We ran DFT (r2SCAN) on the (100) surface of SrCu2SiS4 in I-42m (6.1 Å film) and found that its surface energy is 0.4 J/m².
When the (11-20) surface of SrCu in No. 166 (4.3 Å slab) is calculated with hybrid DFT (HSE06) (remark: doubtful), the density of states within about 0.2 eV of the Fermi level is 0.428 states/eV per atom.
We ran HSEsol on a free-standing 2D crystal of MoReS4 in No. 6 (number of layers: 2) (remark: doubtful) and found that its ionization potential is 5.2 eV.
When BaH2At in No. 8 is calculated with hybrid DFT (HSE06), the calculated widest gap near the Fermi level is 3.682 eV and the calculated gap between filled and empty levels is 3.682 eV.
We ran DFT-PBEsol on Ca2Co2BC in No. 74 and found that its energy of formation is -0.3 eV per atom.
When Cd substituting for Sb in TiPd5Sb in P4/mmm (1 in 4) is calculated with HISS, the density of states within about 0.4 eV of the Fermi level is 0.276 states/eV per atom.
When the (110) surface of Heusler ZrNi2Sn (6.6 Å slab) is calculated with DFT-PBEsol, the work function is 4.1 eV.
When a neutral palladium interstitial (Pd_i) in Sr2PdIn2Sn4 in No. 139 (36-atom supercell, referenced to the pure elements) is calculated with DFT-PBEsol, the defect formation energy is 0.0 eV.
We ran hybrid DFT (HSE06) on a thin film exposing the (001) face of Co2PtNi2 (~8 Å slab cut parallel to {110} of the tetragonal parent structure, with Mn occupying the outermost Co sites) and found that its net moment is 1.8 μB per atom.
We ran DFT (LDA) on magnesium substituting for silver (Mg_Ag) in Ag2GeSTe2 in No. 8 (sublattice concentration 1/12) (remark: doubtful: it includes the strain energy of another functional's geometry) and found that its substitution energy is -1.5 eV.
When Mg2STe in No. 122 is calculated with DFT-PBEsol, the volume is 27 Å³ per atom.
When a thin film exposing the (110) face of FeIr4Zn (approx. thickness 8 Å, Os instead of the outermost Fe) is calculated with DFT-PBEsol, the work function is 5.4 eV.
When a free-standing 2D crystal of Bi2O2BrI in No. 99 (1-layer) is calculated with rVV10, the hole mass (harmonic mean over directions) is 0.467 m_e.
When the (101) surface of Ba5Mg4In4 in No. 12 (9.4 Å slab) is calculated with DFT (r2SCAN), the mean distance to the nearest neighbour is 3.130 Å, the distance between the film's outermost nuclei is 8.153 Å and the shortest distance between two atoms is 2.821 Å.
When Ti2RuPt5 in No. 55 is calculated with DFT (r2SCAN), the lattice constant a is 5.532 Å, the lattice constant b is 11.07 Å and the lattice constant c is 3.868 Å.
We ran hybrid DFT (HSE06) on nitrogen substituting for oxygen (N_O) (2-fold site) in WInO4 in No. 14 (sublattice concentration 1/16) and found that its density of states within about 0.4 eV of the Fermi level is 0.249 states/eV per atom.